Calculated properties

With harmonic transition-state theory on rev-vdW-DF2, we obtain for the dissociation of adsorbed CH3C(CH)NCHCH into adsorbed CH3CCH and CHCHN on Ni/Si-terminated NiSi(010) (lattice parameters b < a < c) (remark: this method missed its lab check on barriers) a decadic logarithm of the forward rate coefficient in s⁻¹ at 200 °C of 0.9, a decadic logarithm of the forward rate coefficient in s⁻¹ at 300 °C of 2.9, a decadic logarithm of the forward rate coefficient in s⁻¹ at 400 °C of 4.4 and a log10 of the reverse rate constant in s⁻¹ at 300 °C, per site at unit coverages of 1.2.